DFT results

Crystal, Symmetry, Case, Functional, Remark, Result
Ge (Fd-3m) with Cd on 3.12% of the Ge sites (1.4×10²¹ cm⁻³), -, "periodic array of neutral dopants, at the undoped r2SCAN lattice, no spin-orbit coupling, conduction band edge taken at L", TASK on r2SCAN geometries, not checked against measurements, number of free holes per dopant 2
hcp Ru (10-13)[1-210] symmetrical tilt grain boundary containing Ni, -, "substituting for Ru, 1.5 solute atoms per nm²", r2SCAN, -, "shortest Ni-Ru distance 2.49 Å; Bader charge of the Ni solute 0.00 e; expansion normal to the boundary, relative to the clean one -0.02 Å"
3C-SiC, F-43m, "Sc on C's site, charge +1, Sc relaxed off the site, like an interstitial beside a vacancy", HSE06 (partly with r2SCAN force constants) + T-matrix, "not checked against measurements; the defect's scattering is probably a little low; a charged defect's resonance can depend on the cell's size; from a small supercell, whose images affect the defect strongly", "lowest resonant phonon-scattering frequency (sharp or broad, from the scattering phase shifts) 6.5 THz"
In-Zn-O in the amorphous phase (In:Zn at. ratio 5:1), -, "Zn atom (bonded to 5 O; to 4 O without the defect; 2.47 Å from the defect) at interstitial H (charge -1; as a hydroxyl; nearest metals In at 2.4 Å, Zn at 2.5 Å, In at 2.7 Å, In at 2.9 Å and In at 2.9 Å)", r2SCAN, "such values missed their lab check; a learned potential made the glass; it may ionize in a larger cell; metals trap two of the electrons, and in HSE06 such forms are almost never as stable as charge +1", quadrupole coupling C_Q of ⁶⁷Zn -20.7 MHz; field-gradient asymmetry η 0.60